Simulation summary

Compound  Space group  Case  Functional  Remark  Result
gas-phase dissociative electron attachment e⁻ + F2 → F⁻ + F  -  parent molecule: fluorine  PBE0-D3(BJ)//ωB97X-D3(BJ)  not checked against measurements  reaction threshold energy from thermochemistry at 0 K -1.78 eV
Si(100)-(2×1), with one NH2 and one H on each dimer, and every NH2 on the same side of the row  -  band of the wag of NH2 bonded to Si (mixed with the Si-N stretch of NH2 bonded to Si; 4 modes per cell) at the reacting site before the step N-H* + HfCl4 → N-HfCl3* + HCl, 1.2 nm² cell  rev-vdW-DF2  -  intensity-weighted harmonic frequency ΣI_iω_i/ΣI_i 518 cm^-1
addition reaction WO2Cl2 + SiH4 → WH(O)(SiH3O)Cl2 in the gas phase  -  -  transition-state theory with Eckart tunneling on CCSD(T)//ωB97X-D3(BJ)  not checked against measurements; may be far slower at low pressure; its basis overbinds saddles with such heavy atoms, so the barrier is probably too low  log10 rate constant (cm3 molecule-1 s-1, 100 °C, high-P limit) -23.5; log10 rate constant (cm3 molecule-1 s-1, 200 °C, high-P limit) -21.3; log10 rate constant (cm3 molecule-1 s-1, 300 °C, high-P limit) -19.9; log10 rate constant (cm3 molecule-1 s-1, 400 °C, high-P limit) -18.9
monoclinic hafnium oxide  P2_1/c  S-for-O substitution (SO), charge +1, spin 1/2, on the O site with 3 Hf at a mean 2.08 Å, about C1 symmetry, nucleus: S with 2 O at 2.35 to 2.58 Å and 4 Hf at 2.43 to 2.89 Å, part of the defect and with the most spin  PBEsol on HSE06 geometries  this charge is never the stable one; the isotropic part lacks core polarization  isotropic hyperfine parameter a for ³³S 25.5 MHz; dipolar part T of the ³³S hyperfine tensor (A∥ = A_iso + 2T) 52.7 MHz
clean Cu(111) surface  -  bis(ethylcyclopentadienyl)ruthenium adsorbed on a full inhibitor layer of 2,2,6,6-tetramethyl-3,5-heptanedione (enol) (bound by Hthd → C11H19O2* + ½ H2; 1.3 per nm²), less one molecule per cell,, 1.48 nm² cell  transition-state theory on optB88-vdW//r2SCAN+rVV10  not checked against measurements; the inhibitors move aside, over an unknown barrier; with estimated vibrations  Arrhenius activation energy Ea,des for desorption of the intact molecule, T = 250 °C 1.21 eV; base-10 logarithm of the rate constant for desorption of the intact molecule in s⁻¹ at 150 °C 3.8; base-10 logarithm of the rate constant for desorption of the intact molecule in s⁻¹ at 250 °C 6.6; base-10 logarithm of the rate constant for desorption of the intact molecule in s⁻¹ at 350 °C 8.5
shorted capacitor with tetragonal (P42/nmc) HfO2(100) meeting the terminal Ti plane of TiN(111) at both interfaces  -  8 cation planes thick, clamped to the polar phase's lattice, pseudocubic indices, fourfold axis in the plane along the polar phase's long axis, rock-salt TiN strained to fit the film, abrupt single-domain model  spin-polarized r2SCAN+rVV10 on geometries relaxed without spin  not checked against measurements  total energy referenced to the corresponding polar-phase capacitor 50 meV per formula unit
the gas-phase reaction [SnH2]2 → 2 SnH2  -  -  CCSD(T)//PBE0-D3(BJ)  not checked against measurements  enthalpy change of dissociation at 298 K 152.4 kJ mol⁻¹
c-C(CH2CH3)(O)CHCCHCHCH/Ru(0001)  -  -  RPBE//rev-vdW-DF2  the same calculation in rev-vdW-DF2 missed its lab check  formation energy relative to CH4(g), H2O(g) and H2(g) 9.81 eV
an O vacancy near the interface of Al2O3 on Si(001)  -  6.7 Å into the amorphous Al2O3 from interface 1, the upper (001) face of Si against Al2O3, at a site bonded to 3 Al  HISS  one site in one model; a metastable level in HSE06; includes a wider rearrangement of the stack; not converged with the cell's size; the same calculation in HSE06 missed its lab check  (+1/0) charge transition level above the Si VBM 0.72 eV
aqueous cleavage of the Ge-S bond of Ge(OH)3-SGeH3 (a cluster model of sulfur-passivated germanium) by F⁻  -  3 further explicit waters, etchant at 1 mol/L, associative path  ωB97M-V/SMD//B3LYP-D4  this method missed its lab check; the change with temperature is unreliable  activation free energy at 80 °C (largest rise from the reactants or any earlier minimum) 59.1 kJ mol⁻¹; log10 of the Eyring rate constant per bond (s⁻¹) at 80 °C and 1 M etchant 4.1
CH3NC* on mixed Ru/Si-terminated RuSi(110) (CsCl structure)  -  -  r2SCAN+rVV10//rev-vdW-DF2  the same calculation in rev-vdW-DF2 missed its lab check  formation energy relative to CH4(g), NH3(g) and H2(g) 2.93 eV
hydroxylated monoclinic ZrO2(-111) with 4.5 bridging OH nm⁻²  -  reaction [C4H8O]H* + HfCl4 → [C4H8O]HfCl3* + HCl at a full inhibitor layer of butanal (bound by butanal + H* → C4H9O*; 3.0 per nm²), 1.33 nm² cell, gas at 10 Pa  transition-state theory on rev-vdW-DF2//r2SCAN+rVV10  not checked against measurements; an unconfirmed saddle; the separated products may be too high; with estimated vibrations  log10 of the net rate per site in s⁻¹ at 150 °C, ignoring competing reactions 4.2; log10 of the net rate per site in s⁻¹ at 250 °C, ignoring competing reactions 4.1; log10 of the net rate per site in s⁻¹ at 350 °C, ignoring competing reactions 4.1
Co/Si-terminated CoSi2(110) with adsorbed HCN  -  -  r2SCAN+rVV10//rev-vdW-DF2  the same calculation in rev-vdW-DF2 missed its lab check on binding energies  ΔG of adsorption at 200 °C and a pressure of 10 Pa, harmonic adsorbate model -0.48 eV; ΔG of adsorption at 300 °C and a pressure of 10 Pa, harmonic adsorbate model -0.22 eV; ΔG of adsorption at 400 °C and a pressure of 10 Pa, harmonic adsorbate model 0.04 eV
amorphous gallium zinc oxide with an atomic Ga:Zn ratio of 1:1  -  Zn atom (neighbours O at 1.86, 1.96 and 2.02 Å; nearest metal Zn at 2.99 Å; 2.1 Å from the defect) at an O vacancy (charge +1; the missing O was bonded to 1 Ga and 3 Zn; nearest metals Zn at 1.9 Å, Zn at 1.9 Å, Ga at 2.0 Å, Zn at 2.1 Å and Zn at 3.7 Å)  HSE06 on r2SCAN geometries  a learned potential made the glass; this form is never the stable one in HSE06  spin-up minus spin-down s-electron count in the atomic PAW sphere 0.011 electrons; p component of the local spin magnetization in the PAW sphere 0.016 electrons; d spin density integrated over the atom's PAW sphere 0.009 electrons
H2S adsorbed on hydroxylated β-Ga2O3(010) with 5.8 terminal OH and 5.8 bridging OH per nm²  -  coverage 0.73 per nm², intact  rev-vdW-DF2//r2SCAN+rVV10  not checked against measurements  adsorption energy, negative when adsorption is favourable -0.51 eV
scission of the Si-N bond of SiH(OH)2-NHSiH3 (a Si3N4 model cluster) by OH⁻ in aqueous solution  -  3 further explicit waters, etchant at 1 mol/L, associative path  ωB97M-V/SMD//B3LYP-D4  this method missed its lab check  G(reactant complex) − G(separated reactants) at 25 °C -5.3 kJ mol⁻¹; ΔG‡(TS1) relative to separated reactants (Si–O formation + 2 H transfers, 25 °C) 41.9 kJ mol⁻¹; G(first intermediate, adduct) − G(separated reactants) at 25 °C 13.4 kJ mol⁻¹; free energy of the hydrogen-transfer transition state TS2 with respect to the isolated reactants at 25 °C 42.7 kJ mol⁻¹; G_rel of intermediate 2 (adduct, 25 °C, reference: reactants at infinite separation) 34.7 kJ mol⁻¹; Gibbs free energy of the product complex relative to the separated reactants at 25 °C -38.2 kJ mol⁻¹
iridium  Fm-3m  isolated 0.68 nm thick (110) slab, 5 atomic layers, with 9.5 N atoms/nm² adsorbed in an ordered layer on the top face  r²SCAN  the adsorbed layer is unstable against desorbing as molecules  density of states at the Fermi energy per conductor atom 1.35 states/(eV atom)
the gas-phase silylation SiH(CH3)3 + SiH4 → CH3Si(CH3)2SiH3 + H2  -  -  r2SCAN-D4//ωB97X-D3(BJ)  not checked against measurements  activation enthalpy at 298 K relative to the separated reactants on the singlet surface 274.8 kJ mol⁻¹
P-doped Si3Ge (P-4m2, 2.08% of Si sites substituted, 7.5×10²⁰ cm⁻³)  -  ordered alloy, periodic array of neutral dopants, site beside 4 Si, at the undoped r2SCAN lattice, site symmetry -42m, no spin-orbit coupling  LAK on r2SCAN geometries  the same calculation in HSE06 missed its lab check; another form is close in energy, and other methods may prefer it  theoretical Eg(charged) − Eg(neutral) for the undoped host with as many extra electrons in jellium 0.003 eV
alpha-quartz silica  P3_221  vacancy–B complex (VO–BSi), net spin 0 μB at charge +1 and 1 μB at charge 0, in a metastable form at charge +1  HSE  the carrier changes its orbital on the way; such barriers missed their lab check, and real ones can be far lower  hole capture barrier Eb (classical, CCD, initial charge state q = 0) 0.41 eV; nonradiative hole capture barrier in the Marcus approximation, charge state 0 before capture 0.13 eV
gaseous MgCp(NHMe)  -  name: (cyclopentadienyl)(methylamido)magnesium  ωB97M-V//ωB97X-D3(BJ)  not checked against measurements  VIE 7.59 eV; adiabatic ionization energy (AIE) 7.32 eV
gadolinium-doped wurtzite AlN (33.3% of cation sites)  -  (0001) film at +1% biaxial strain, one quasi-random Al32Gd16N48 cell, single domain  LDA  not checked against measurements  stress-form piezoelectric constant (e33) 2.21 C/m2; stress-form piezoelectric constant (e31) -0.76 C/m2; stress-form piezoelectric constant (e15) -0.39 C/m2; thin-film piezoelectric stress constant e31,f (clamped) -1.97 C/m2
an isolated pair of neutral Na and Cd atoms  -  lowest electronic state found, positive if the Cd end is positive  scalar-relativistic r2SCAN  -  dipole moment μ at an interatomic distance of 3 Å -1.19 D
single hydrogen atom at an oxygen vacancy site in amorphous In-Ga-Zn oxide, cation ratio In:Ga:Zn = 10:1:1  -  mean over sites, Fermi level at the conduction band minimum, against ½O2 and ½H2  HISS  a learned potential made the glass; not checked against measurements; some of its traps are shallow in r2SCAN, and may ionise in a larger cell  formation energy in charge state -1 4.89 eV
[Ru(H2O)6]³⁺ + H2NSO3⁻ ⇌ [Ru(H2NSO3)(H2O)5]²⁺ + H2O in water  -  ligand, in any protonation state: sulfamate  LC-ωPBE-D3(BJ)/SMD//B3LYP-D4 with no outer waters  the same calculation in ωB97M-V/SMD missed its lab check; the method's mean absolute error on like measurements is 8.8 log units  binding constant expressed as log10 K at 25 °C 10.5
PtAl  P2_13  isolated 0.73 nm thick (100) slab, 6 atomic layers, both faces Al/Pt-terminated and cut 0.92 Å above the next Al/Pt layer  r²SCAN  this method missed its lab check on elements' work functions  workfunction ϕ 4.57 eV
shorted capacitor of monoclinic (P21/c) HfO2 (001) between Si-ended CoSi2(001) electrodes  -  8 cation planes thick, clamped to the polar phase's lattice, twofold axis a along the polar phase's long axis, fluorite-type CoSi2 strained to fit the film, abrupt single-domain model  PBEsol on r2SCAN+rVV10 geometries  the same calculation in HSE06 missed its lab check; the electrode is strained by up to 5.6%  conduction band offset from the electrode Fermi level, mean of both interfaces 0.63 eV; ΦBp (mean of top and bottom interfaces) 3.40 eV
vacancy-compensated Er-doped ZrO2 (monoclinic, P21/c) with 18.8% Er on cation sites and 4.69% vacancies on O sites  -  stress-free, one quasi-random Zr26Er6O61 cell  HSE  -  average low-frequency dielectric constant at constant strain 18.4; smallest principal value of εr^S (static) 16.3; intermediate principal component of the static permittivity tensor (clamped) 18.8; largest principal static dielectric constant at fixed strain 19.9
solid Ba(C11H21N2)2 (C11H21N2 has SMILES CC(=CC(C)=NC(C)C)[N-]C(C)C)  -  molecular crystal, space group C2/c, 2 formula units per primitive cell, hypothetical packing copied from the Sr analogue  rev-vdW-DF2  -  mass density 1.332 g/cc; unit-cell length along the unique axis 13.933 angstrom
amorphous InGaZnO4  -  O atom (bonded to 2 In, 1 Ga and 1 Zn; 2.55 Å from the defect) at interstitial H (charge -1; as H on metal; nearest metals Zn at 1.7 Å, In at 1.8 Å, Zn at 2.8 Å, In at 2.8 Å and Ga at 2.9 Å)  r²SCAN  not checked against measurements; a learned potential made the glass; usually not the lowest form at this charge; without the cell's charged background, about 0.2 eV higher per unit of positive charge; with the core hole its sign may differ  O 1s BE shift (initial state only) vs. mean O BE of the defect-free film 0.14 eV; O 1s binding energy shift without final-state effects, relative to the same atom in the absence of the defect -0.26 eV
interstitial N in the Σ9 (221)[1-10] symmetric tilt GB of CsCl-structure RuAl  -  one solute atom per 0.80 nm²  GGA-PBEsol  not checked against measurements  most negative segregation energy from an interstitial site in bulk RuAl (negative if segregation is favoured) -0.68 eV
Al–Cl bond cleavage in Al(CH3CH(CH2)CH3)2Cl* to give Al(CH3CH(CH2)CH3)2* and Cl* on the Al-terminated (110) surface of Al3Ta  -  -  harmonic transition-state theory on RPBE//rev-vdW-DF2  -  log10 kb (s⁻¹ per site, unit coverages) at 300 °C 11.4; base-10 logarithm of the reactive sticking coefficient at 300 °C -7.2